DFT (r2SCAN) predicts that Tb4Cu4Ga8H (P2) (no spin) has a density of 8.43 g/cc and a total density of states (TDOS) at EF of 0.308 per eV per atom.
r2SCAN+rVV10 predicts that CdGe3Te4 (Pm) has a density of 6.42 g/cc, an energy relative to competing phases of 58 meV atom⁻¹, a cohesive energy of the solid of 3.06 eV/atom and a total density of states (TDOS) at EF of 0.06 per eV per atom.
DFT (r2SCAN) predicts that Sc6CoCu5 (Immm) has a density of 5.34 g/cc, an energy relative to competing phases of 11 meV atom⁻¹, a cohesive energy of the solid of 4.30 eV/atom and a total density of states (TDOS) at EF of 0.64 per eV per atom.
DFT (r2SCAN) predicts that TaMoBC (Cmcm) has a density of 11.60 g/cc, a cohesive energy of the solid of 7.48 eV/atom and a total density of states (TDOS) at EF of 0.215 per eV per atom.
r2SCAN+rVV10 gives γ-Mg2GeO4 a density of 4.41 g/cc, an energy relative to competing phases of -21 meV atom⁻¹ and a cohesive energy of the solid of 5.35 eV/atom. Experiment gives it a density of 4.38 g/cm³ (spinel).
r2SCAN+rVV10 gives tetragonal copper nitroprusside (CuFe(NO)(CN)5) a density of 1.71 g/cc, an energy relative to competing phases of 584 meV atom⁻¹ and a cohesive energy of the solid of 5.31 eV/atom.
DFT (r2SCAN) gives Ti3AlC (Pm-3m) a density of 4.19 g/cc, an energy relative to competing phases of -10 meV atom⁻¹, a cohesive energy of the solid of 5.72 eV/atom and a total density of states (TDOS) at EF of 0.53 per eV per atom.
DFT (r2SCAN) gives Li3YNi8 (R3m) a density of 6.29 g/cc, an energy relative to competing phases of 28 meV atom⁻¹, a cohesive energy of the solid of 3.96 eV/atom and a total density of states (TDOS) at EF of 0.56 per eV per atom.
r2SCAN+rVV10 predicts that RhSbS (P213) has a density of 7.71 g/cc and a cohesive energy of the solid of 4.59 eV/atom. As measured, RhSbS (P213) has a density of 7.79 g/cm³ (pyrite type, 298 K, ordered, X-ray density).
DFT (r2SCAN) gives Cs2Bi2O5 (Imma) a density of 7.41 g/cc, an energy relative to competing phases of 86 meV atom⁻¹, a cohesive energy of the solid of 3.49 eV/atom and a total density of states (TDOS) at EF of 0.10 per eV per atom.
hybrid DFT (HSE06) predicts that CaHo2O4 (Fd-3m) has a density of 6.63 g/cc and an energy relative to competing phases of 42 meV atom⁻¹.
DFT (r2SCAN) gives Hf2Ru12P7 (P-6) a density of 10.28 g/cc, an energy relative to competing phases of -95 meV atom⁻¹, a cohesive energy of the solid of 6.09 eV/atom and a total density of states (TDOS) at EF of 0.13 per eV per atom.